* amorphous SiO2 with 4.1×10¹⁴ OH/cm², reaction [C2H3O2]* + HfCp2Cl2 → Cl* + [C2H3O2]Hf(C5H5)2Cl (HfCp2Cl2 = dichlorobis(cyclopentadienyl)hafnium) at a full inhibitor layer of acetic acid (bound by AcOH + OH* → C2H3O2* + H2O; 3.4 per nm²), less one molecule per cell,, 1.45 nm² cell, gas at 10 Pa: transition-state theory on HSE06-D3(BJ)//r²SCAN+rVV10 (remark: not checked against measurements; one patch of a glass that a learned potential made; the slab has a lower form; with estimated vibrations) log10(r_net / s⁻¹) per site at 150 °C, competing reactions neglected -19.8, log10(r_net / s⁻¹) per site at 250 °C, competing reactions neglected -16.5, log10(r_net / s⁻¹) per site at 350 °C, competing reactions neglected -14.2
* Ru(0001), with a quarter layer of O in hcp hollows (2×2), reaction BuSH → SBu* + H* (by S-H scission, with the H going to the surface's O; BuSH = butanethiol), 1.01 nm² cell, gas at 10 Pa: transition-state theory on rev-vdW-DF2//r²SCAN+rVV10 (remark: this method missed its lab check on sticking probabilities; the product can fall back, so it assumes a further step that takes 1 s) log10(r_net / s⁻¹) per site at 150 °C, competing reactions neglected 4.0, log10(r_net / s⁻¹) per site at 250 °C, competing reactions neglected 3.4, log10(r_net / s⁻¹) per site at 350 °C, competing reactions neglected 2.0, log10(r_net / s⁻¹) per site at 450 °C, competing reactions neglected 0.0